We ran PBE0-D3(BJ) on r2SCAN+rVV10 geometries on the reaction Si-O + HF → Si-F + H-O of one molecule with one Si-O bond in amorphous Zn2SiO4 (at one 1.65 Å bond picked as typical, with the attacked Si bonded to 4 O, and the leaving O to 1 Si and 2 Zn at angles of 117° and 134° to the bond) (remark: a learned potential made the glass) and found that its calculated gap of the cell at Γ (before the molecule comes) is 4.85 eV, its calculated gap of the cell at Γ (with the molecule beside it, before it reacts) is 4.88 eV and its calculated gap of the cell at Γ (in the product) is 4.83 eV. When the reaction Ti-O + H2O → Ti-OH + H-O of one molecule with one Ti-O bond in amorphous-phase TiO2 (single 1.92 Å bond picked for low TS energy, attacked Ti 5-fold coordinated by O, leaving O 3-fold coordinated by Ti with its other bonds at 105° and 114° to this one) is calculated with PBE0-D3(BJ) on r2SCAN+rVV10 geometries (remark: a learned potential made the glass; the attacked bond doesn't fully break), the calculated gap of the cell at Γ (at the transition state) is 4.97 eV and the calculated gap of the cell at Γ (in the product) is 4.97 eV. When the reaction Si-N + HF → Si-F + H-N of one molecule with one Si-N bond in amorphous-phase Hf2Si2O5N2 (at one 1.68 Å bond picked as typical, with the attacked Si bonded to 3 O and 1 N, and the leaving N to 2 Si and 1 Hf at angles of 117° and 121° to the bond) is calculated with PBE0-D3(BJ) on r2SCAN+rVV10 geometries (remark: a learned potential made the glass; the molecule splits at another bond first), the calculated gap of the cell at Γ (in the product) is 4.97 eV. When the reaction Si-CH3 + HCl → Si-Cl + CH4 of one molecule with one Si-CH3 bond in hydrogenated amorphous silicon carbide (SiC:H) with 42% H (modelled as Si40C44H60) (at one 1.87 Å bond picked for a low transition state, with the attacked Si bonded to 1 H and 3 C, and the leaving C to 3 H and 1 Si at angles of 107°, 112° and 114° to the bond) is calculated with r2SCAN+rVV10 (remark: the glass is a bond-switching model), the calculated gap of the cell at Γ (before the molecule comes) is 2.92 eV, the calculated gap of the cell at Γ (with the molecule beside it, before it reacts) is 2.93 eV, the calculated gap of the cell at Γ (at the transition state) is 2.11 eV and the calculated gap of the cell at Γ (in the product) is 2.91 eV. When the reaction P-O + NH3 → P-NH2 + H-O of one molecule with one P-O bond in borophosphosilicate glass with three B and two P to 14 Si (modelled as Si28B6P4O75) (at one 1.56 Å bond picked for a low transition state, with the attacked P bonded to 4 O, and the leaving O to 1 B and 1 P at an angle of 110° to the bond) is calculated with PBE0-D3(BJ) on r2SCAN+rVV10 geometries (remark: the glass is a bond-switching model), the calculated gap of the cell at Γ (before the molecule comes) is 7.63 eV, the calculated gap of the cell at Γ (with the molecule beside it, before it reacts) is 7.25 eV and the calculated gap of the cell at Γ (in the product) is 7.43 eV. When the reaction Mg-O + H2O → Mg-OH + H-O of one molecule with one Mg-O bond in amorphous-phase MgAl2O4 (one representative site: d(Mg–O) = 2.2 Å, attacked Mg neighbors 5 O, leaving O neighbors 2 Al + 2 Mg, ∠Mg–O–X = 90°, 95°, 106° from this bond) is calculated with PBE0-D3(BJ) on r2SCAN+rVV10 geometries (remark: a learned potential made the glass), the calculated gap of the cell at Γ (before the molecule comes) is 6.05 eV, the calculated gap of the cell at Γ (with the molecule beside it, before it reacts) is 6.17 eV, the calculated gap of the cell at Γ (at the transition state) is 6.08 eV and the calculated gap of the cell at Γ (in the product) is 6.07 eV. We ran PBE0-D3(BJ) on r2SCAN+rVV10 geometries on the reaction Al-O + H2O → Al-OH + H-O of one molecule with one Al-O bond in amorphous-phase Al2O3 (scission of a representative 1.95 Å bond, with 5 O around the attacked aluminum and 3 Al around the leaving oxygen, whose other bonds lie 98° and 121° from it) (remark: a learned potential made the glass) and found that its calculated gap of the cell at Γ (before the molecule comes) is 6.40 eV, its calculated gap of the cell at Γ (with the molecule beside it, before it reacts) is 6.39 eV, its calculated gap of the cell at Γ (at the transition state) is 6.36 eV and its calculated gap of the cell at Γ (in the product) is 6.38 eV. When the reaction Si-O + HCl → Si-Cl + H-O of one molecule with one Si-O bond in CH2-bridged OSG (SiCOH) with CH2 at 25% of the bridging sites (modeled as Si32C16O48H32) (single typical site: bond length 1.62 Å, Si under attack with 3 O and 1 C neighbors, departing O with 2 Si neighbors and a bond angle of 142°) is calculated with PBE0-D3(BJ) on r2SCAN+rVV10 geometries (remark: the glass is a bond-switching model; the attacked bond doesn't fully break), the calculated gap of the cell at Γ (in the product) is 6.81 eV. We ran PBE0-D3(BJ) on r2SCAN+rVV10 geometries on the reaction B-N + HF → B-F + H-N of one molecule with one B-N bond in amorphous SiBCN with 8% H (modelled as Si28B24N54C8H10) (at one 1.44 Å bond picked for a low transition state, with the attacked B bonded to 3 N, and the leaving N to 1 H, 1 B and 1 Si at angles of 116° and 118° to the bond) (remark: the glass is a bond-switching model; this glass's gap and easiest reactions may be those of defects) and found that its calculated gap of the cell at Γ (before the molecule comes) is 3.82 eV and its calculated gap of the cell at Γ (with the molecule beside it, before it reacts) is 3.81 eV. When the reaction Si-O + HF → Si-F + H-O of one molecule with one Si-O bond in organosilica glass (SiCOH) with equimolar CH3 and Si (model composition Si22C22O33H66) (single typical site: bond length 1.63 Å, Si under attack with 3 O and 1 C neighbors, departing O with 2 Si neighbors and a bond angle of 133°) is calculated with r2SCAN+rVV10 (remark: the glass is a bond-switching model), the calculated gap of the cell at Γ (before the molecule comes) is 5.89 eV, the calculated gap of the cell at Γ (with the molecule beside it, before it reacts) is 5.93 eV, the calculated gap of the cell at Γ (at the transition state) is 5.93 eV and the calculated gap of the cell at Γ (in the product) is 5.88 eV. We ran PBE0-D3(BJ) on r2SCAN+rVV10 geometries on the reaction Si-O + HF → Si-F + H-O of one molecule with one Si-O bond in carbon-doped oxide (SiCOH) with one CH3 for every three Si (amorphous Si30C10O55H30 model) (representative scissile bond of 1.61 Å, attacked Si center 4-fold coordinated by O, departing O 2-fold by Si with a bond angle of 132°) (remark: the glass is a bond-switching model; the highest of 2 saddles) and found that its calculated gap of the cell at Γ (at the transition state) is 7.91 eV. We ran PBE0-D3(BJ) on r2SCAN+rVV10 geometries on the reaction Ta-N + H2O → Ta-OH + H-N of one molecule with one Ta-N bond in amorphous-phase Ta3N5 (scission of a representative 2.17 Å bond, with 7 N around the attacked tantalum and 3 Ta around the leaving nitrogen, whose other bonds lie 98° and 100° from it) (remark: a learned potential made the glass; the molecule falls apart with no barrier; the attacked bond doesn't fully break) and found that its calculated gap of the cell at Γ (in the product) is 2.91 eV. When the reaction Si-N + HCl → Si-Cl + H-N of one molecule with one Si-N bond in non-crystalline SiCN hydrogenated to 39 at.% H (cell formula Si36N22C28H54) (at one 1.77 Å bond picked for a low transition state, with the attacked Si bonded to 1 H, 1 N and 2 C, and the leaving N to 1 H and 2 Si at angles of 114° and 121° to the bond) is calculated with r2SCAN+rVV10 (remark: the glass is a bond-switching model; the highest of 2 saddles; a higher saddle may lie on the way), the calculated gap of the cell at Γ (at the transition state) is 4.05 eV. When the reaction Si-OH + HCl → Si-Cl + H2O of one molecule with one Si-OH bond in amorphous SiO2 with one OH group to six Si (modelled as Si36O75H6) (at one 1.62 Å bond picked as typical, with the attacked Si bonded to 4 O, and the leaving O to 1 H and 1 Si at an angle of 114° to the bond) is calculated with PBE0-D3(BJ) on r2SCAN+rVV10 geometries (remark: the glass is a bond-switching model; the highest of 2 saddles), the calculated gap of the cell at Γ (at the transition state) is 7.29 eV. When the reaction Al-O + H2O → Al-OH + H-O of one molecule with one Al-O bond in amorphous-phase Al3O3N (one typical 1.84 Å Al–O bond, bonded neighbours: 3 O and 1 N for the target Al, 3 Al for the outgoing O, whose back-bonds lie at 112° and 141° to the bond) is calculated with PBE0-D3(BJ) on r2SCAN+rVV10 geometries (remark: a learned potential made the glass; the molecule falls apart with no barrier), the calculated gap of the cell at Γ (in the product) is 4.51 eV. We ran PBE0-D3(BJ) on r2SCAN+rVV10 geometries on the reaction Na-O + H2O → Na-OH + H-O of one molecule with one Na-O bond in amorphous-phase Na2Si2O5 (one representative site: d(Na–O) = 2.33 Å, attacked Na neighbors 5 O, leaving O neighbors 1 Si + 3 Na, ∠Na–O–X = 94°, 101°, 113° from this bond) (remark: a learned potential made the glass; the attacked bond doesn't fully break) and found that its calculated gap of the cell at Γ (at the transition state) is 5.15 eV and its calculated gap of the cell at Γ (in the product) is 4.89 eV. When the reaction Ga-O + HF → Ga-F + H-O of one molecule with one Ga-O bond in amorphous-phase InGaZnO4 (at one 1.92 Å bond picked as typical, with the attacked Ga bonded to 5 O, and the leaving O to 1 Ga, 2 Zn and 1 In at angles of 102°, 105° and 109° to the bond) is calculated with PBE0-D3(BJ) on r2SCAN+rVV10 geometries (remark: a learned potential made the glass), the calculated gap of the cell at Γ (before the molecule comes) is 3.24 eV. When the reaction Si-N + H2O → Si-OH + H-N of one molecule with one Si-N bond in Si-rich a-SiN:H with 13 at.% H (Si52N56H16 model) (for one typical Si–N bond of length 1.75 Å, Si bound to 1 H and 3 N, departing N bound to 3 Si, Si–N–Si angles of 108° and 125° to this bond) is calculated with PBE0-D3(BJ) on r2SCAN+rVV10 geometries (remark: the glass is a bond-switching model; the attacked bond doesn't fully break), the calculated gap of the cell at Γ (at the transition state) is 3.92 eV and the calculated gap of the cell at Γ (in the product) is 3.91 eV. We ran PBE0-D3(BJ) on r2SCAN+rVV10 geometries on the reaction Si-F + HBr → Si-Br + HF of one molecule with one Si-F bond in amorphous Si36F8O68 representing fluorosilicate glass (SiOF) with 7 at.% F (for one representative 1.58 Å bond, attacked Si with Si–F 1.58 Å and Si–O 1.60, 1.62 and 1.62 Å, leaving F bonded to 1 Si) (remark: the glass is a bond-switching model) and found that its calculated gap of the cell at Γ (before the molecule comes) is 8.41 eV, its calculated gap of the cell at Γ (with the molecule beside it, before it reacts) is 7.18 eV, its calculated gap of the cell at Γ (at the transition state) is 7.37 eV and its calculated gap of the cell at Γ (in the product) is 7.49 eV. When the reaction Si-N + HBr → Si-Br + H-N of one molecule with one Si-N bond in amorphous-phase Si2N2O (for one typical Si–N bond of length 1.76 Å, Si bound to 1 O and 3 N, departing N bound to 3 Si, Si–N–Si angles of 134° and 139° to this bond) is calculated with PBE0-D3(BJ) on r2SCAN+rVV10 geometries (remark: a learned potential made the glass; the molecule splits at another bond first), the calculated gap of the cell at Γ (in the product) is 5.80 eV. When the reaction Hf-O + H2 → Hf-H + H-O of one molecule with one Hf-O bond in amorphous-phase HfSiO4 (one representative bond of length 2.24 Å between the attacked Hf (bound to 6 O) and the departing O (bound to 1 Si and 2 Hf, at 104° and 127° to the bond)) is calculated with PBE0-D3(BJ) on r2SCAN+rVV10 geometries (remark: a learned potential made the glass), the calculated gap of the cell at Γ (before the molecule comes) is 6.71 eV and the calculated gap of the cell at Γ (with the molecule beside it, before it reacts) is 6.73 eV. We ran PBE0-D3(BJ) on r2SCAN+rVV10 geometries on the reaction C=C + HF → C(F)-CH of one molecule with one C=C bond in hydrogenated amorphous carbon (a-C:H) with 36% H (modelled as C96H54) (at one 1.35 Å bond picked for a low transition state, with the attacked C bonded to 3 C, and the double bond's other C to 3 C at angles of 109° and 115° to the bond) (remark: the glass is a bond-switching model) and found that its calculated gap of the cell at Γ (before the molecule comes) is 3.52 eV, its calculated gap of the cell at Γ (with the molecule beside it, before it reacts) is 3.50 eV, its calculated gap of the cell at Γ (at the transition state) is 2.17 eV and its calculated gap of the cell at Γ (in the product) is 3.55 eV. We ran r2SCAN+rVV10 on the reaction Zr-O + HCl → Zr-Cl + H-O of one molecule with one Zr-O bond in amorphous ZrO2 (at one 2 Å bond picked for a low transition state, with the attacked Zr bonded to 6 O, and the leaving O to 2 Zr at an angle of 146° to the bond) (remark: a learned potential made the glass; the molecule falls apart with next to no barrier; the attacked bond doesn't fully break) and found that its calculated gap of the cell at Γ (in the product) is 4.01 eV. We ran PBE0-D3(BJ) on r2SCAN+rVV10 geometries on the reaction Hf-O + HF → Hf-F + H-O of one molecule with one Hf-O bond in amorphous-phase HfAl2O5 (scission of a representative 2.12 Å bond, with 8 O around the attacked hafnium and 3 Hf around the leaving oxygen, whose other bonds lie 90° and 95° from it) (remark: a learned potential made the glass; the molecule falls apart with no barrier) and found that its calculated gap of the cell at Γ (in the product) is 6.25 eV.